Calculated properties

Task: estimate the DFT-HSE06 result for interstitial Zr inside the layer in free-standing monolayer 1T-ZrS2 (remark: such values missed their lab check).
Answer: trap level E_t − E_v (2+/1+) 1.34 eV, trap depth E_c − E_t (2+/1+) 0.71 eV and Fermi-level position of the +2/+1 charge-state transition, with the vacuum level as zero -5.77 eV

Q: What does r2SCAN with HSE06 band edges give for substitutional Sn on the Y site (Sn_Y) in cubic Y2O3 in Ia-3, cubic (Wyckoff 8a site, 6-fold coordinated by O, mean neighbour distance 2.28 Å) (remark: a charge may not be stable; the carriers may be the host's own; the host's gap may be too narrow; this method missed its lab check)?
A: The trap level E_t − E_v (2-/3-) is 5.46 eV and the trap depth E_c − E_t (2-/3-) is 0.20 eV.

Q: What does DD-RSH-CAM give for substitutional Ir on the Si site (Ir_Si) in α-Si3N4 (6c site, 4-fold coordinated by nitrogen, average site–N distance 1.74 Å) (remark: spin-orbit coupling matters here, and is left out; less sure for a partly filled d or f shell; an unsure finite-size correction)?
A: The trap level E_t − E_v (4-/5-) is 6.24 eV and the trap depth E_c − E_t (4-/5-) is 1.01 eV.

Task: estimate the r2SCAN+rVV10 result for Mn-for-Hf substitution in a freestanding 1T-phase HfS2 monolayer (remark: such values missed their lab check).
Answer: trap level E_t − E_v (2+/0) -0.54 eV, trap depth E_c − E_t (2+/0) 2.17 eV and Fermi-level position of the +2/0 charge-state transition, with the vacuum level as zero -7.25 eV

Q: What does dielectric-dependent range-separated hybrid r2SCAN give for N-for-S substitution in a freestanding 1T-phase SnS2 monolayer (remark: the same atoms are lower as another defect; such values missed their lab check)?
A: The trap level E_t − E_v (2+/1+) is 0.79 eV, the trap depth E_c − E_t (2+/1+) is 2.79 eV, the Fermi-level position of the +2/+1 charge-state transition, with the vacuum level as zero is -7.23 eV, the trap level E_t − E_v (1+/0) is 0.71 eV, the trap depth E_c − E_t (1+/0) is 2.87 eV and the Fermi-level position of the +1/0 charge-state transition, with the vacuum level as zero is -7.31 eV.

Q: What does DFT-HSE06 give for an interstitial B atom (B_i) in zinc-blende InAs (remark: a charge may not be stable; a lower state may be missing; spin-orbit coupling matters here, and is left out; this method missed its lab check)?
A: The trap level E_t − E_v (3+/1+) is 0.10 eV and the trap depth E_c − E_t (3+/1+) is 0.33 eV.

Task: estimate the r2SCAN+rVV10 with HSE06 band edges result for substitutional N on the Sb site (N_Sb) in zinc-blende GaSb (remark: an unsure finite-size correction; spin-orbit coupling matters here, and is left out; a charge may not be stable).
Answer: trap level E_t − E_v (1-/2-) 0.66 eV and trap depth E_c − E_t (1-/2-) 0.22 eV

Task: estimate the DD-RSH-CAM result for substitutional Re on the Zn site (Re_Zn) in rhombohedral zinc indium gallium oxide ZnInGaO4 in R3m, rhombohedral (remark: spin-orbit coupling matters here, and is left out; less sure for a partly filled d or f shell; the host's gap may be too wide).
Answer: trap level E_t − E_v (4+/3+) 1.69 eV, trap depth E_c − E_t (4+/3+) 2.78 eV, trap level E_t − E_v (3+/2+) 3.52 eV and trap depth E_c − E_t (3+/2+) 0.95 eV

Q: What does rev-vdW-DF2 give for free-standing single layer of 1T-ZrSe2 with one adsorbed fluorine atom (remark: a shallow level, mostly set by the cell's size; depends on the cell's size; such values missed their lab check)?
A: The trap level E_t − E_v (0/1-) is 0.15 eV, the trap depth E_c − E_t (0/1-) is 0.31 eV and the Fermi-level position of the 0/-1 charge-state transition, with the vacuum level as zero is -5.61 eV.

Task: estimate the G0W0@r2SCAN + r2SCAN relaxation energies result for substitutional Mo on the C site (Mo_C) in 4H-SiC (at the 2b Wyckoff position with 4 Si nearest neighbours, average distance 1.88 Å) (remark: less sure for a partly filled d or f shell; the host's gap may be too narrow; not converged with the cell's size; not checked against measurements).
Answer: trap level E_t − E_v (2+/1+) 1.36 eV, trap level E_t − E_v (1+/0) 1.82 eV and trap level E_t − E_v (0/1-) 3.19 eV

Q: What does DFT-r2SCAN give for interstitial C next to interstitial C in C in Fd-3m (in its lowest form at each charge)?
A: The trap level E_t − E_v (0/1-) is 4.10 eV, the ∂(ε(0/-1) − E_VBM)/∂P is 11 meV/GPa and the pressure coefficient of E_C − ε(0/-1) is -6 meV/GPa.

Task: estimate the DFT-r2SCAN result for a pair made of substitutional C on the N site and substitutional B on the Al site (C_N–B_Al) in wurtzite AlN in P6_3mc, hexagonal (global-minimum configuration found for each charge state) (remark: not checked against measurements).
Answer: trap level E_t − E_v (2+/0) 0.50 eV, ∂(ε(+2/0) − E_VBM)/∂P -19 meV/GPa and pressure coefficient of E_C − ε(+2/0) 61 meV/GPa